Calculations on monoclinic Na3 Nd2 S6 Tb1 (C2/m, No. 12) with r2SCAN shifted to the HSE06 gap yield a n_∞ of 2.23, a high-frequency relative permittivity of 4.98, an index of refraction n for 589 nm light of 2.35, a long-wavelength refractive-index anisotropy of 0.123, a refractive-index anisotropy at 589 nm of 0.151 and a reciprocal dispersive power of 14.

Calculations on Cs7Fe2O8 (P21/c) with r2SCAN+U yield a stiffness coefficient c46 of 1.5 GPa.

With r2SCAN+SOC, we obtain for monoclinic Cl6 K2 Pb1 Tl2 (C2/m, No. 12) a r2SCAN band gap with spin-orbit coupling of 3.13 eV.

Calculations on tetragonal Ge3 Mg1 Sr2 Zn4 (P-4m2, No. 115) with r2SCAN meta-GGA yield a magnitude of e²qQ/h at the Mg site of 8.87 MHz and a highest pure quadrupole resonance frequency of magnesium of 2.66 MHz.